Simulation summary

| Formula | Space group | Method | Formation energy [eV per atom] |
|---|---|---|---|
| cubic CaF6NiRb2 | Fm-3m, #225 | r²SCAN+U | -3.2 |
| monoclinic La2RhSn2 | C2/m, #12 | r2SCAN meta-GGA | -0.9 |
| monoclinic F5LiNp | C2/c, #15 | r2SCAN meta-GGA | -3.7 |
| tetragonal La2OScZn | P4/mmm, #123 | r2SCAN meta-GGA | -1.4 |